Q: What does rev-vdW-DF2 give for Mo4S3Te5 (Pm, No. 6)?
A: The calculated widest gap in the density of states around EF is 0.652 eV and the calculated ε(lowest unoccupied) − ε(highest occupied) is 0.652 eV.

Task: estimate the GGA-PBE result for Ga4PAs2Sb (0 1 0) (Cm, No. 8) (6.2 Å thin film).
Answer: EA 4.69 eV

Q: What does AM05 give for TlInPb2I6 (Amm2, No. 38)?
A: The V/N is 41.2 A^3/atom.

Q: What does GGA-PBEsol give for Cd substituting for Al (site 3 of 3) in Ga3Al3N2P4 (Cm) (11.1% Cd)?
A: The calculated ε(lowest unoccupied) − ε(highest occupied) is 0.000 eV.

Q: What does GGA-PBE give for α-Ta2C (10-10) (P-3m1, No. 164) (5.4 Å thin film)?
A: The average distance from each atom to its closest neighbor is 2.127 Å, the extent of the slab's atomic coordinates along the surface normal is 3.996 Å and the shortest interatomic distance d_min is 2.097 Å.

Task: estimate the r²SCAN result for InGa2As3 (0 1 0) (Cmc2_1, No. 36) (7.1 Å thin film).
Answer: surface energy γ 0.55 J/m2

Task: estimate the HSE result for Li2HOI (0 0 1) (Pnma, No. 62) (9.9 Å thin film).
Answer: calculated lowest direct bandgap 4.736 eV

Q: What does GGA-PBEsol give for a (100) film of TiIrSi2 (thickness: approx. 8 Å, indexing: ordered cell)?
A: The calculated energy band gap is 0.00 eV.

Q: What does DFT-LDA give for Ru2CoCuAl2 (P2/m, No. 10)?
A: The magnetic moment is 0.22 μ_B/atom.

Q: What does r²SCAN give for AgRu (11-20) (P-6m2, No. 187) (8.1 Å thin film)?
A: The workfunction is 4.32 eV.

Task: estimate the BLYP+D3 result for the V_Si⁰ defect (site 1 of 2) in SnSi3O8 (Immm, No. 71) (36-atom supercell, referenced to the pure elements) (remark: doubtful: it includes the strain energy of another functional's geometry).
Answer: E_f 13.14 eV

Task: estimate the PET-MAD-S 1.6 (machine-learned potential) result for Pb5SSe2Te2 (R3m, No. 160).
Answer: c44 36.66 GPa

Task: estimate the GGA-PBE result for D022 TiAl3.
Answer: V/N 15.9 A^3/atom

Task: estimate the GGA-PBEsol result for AlScGaN3 (1 1 0) (I4mm, No. 107) (6.5 Å thin film).
Answer: average distance from each atom to its closest neighbor 2.029 Å, extent of the slab's atomic coordinates along the surface normal 4.434 Å and shortest interatomic distance d_min 1.959 Å

Q: What does SevenNet-l3i5+D3(BJ) (machine-learned potential) give for hexagonal delafossite CuScO2 (11-20) (8.0 Å thin film)?
A: The surface energy γ is 1.33 J/m2.

Q: What does DFT-LDA give for K6SO5 (P31m, No. 157)?
A: The electron effective mass is 0.68 m_e.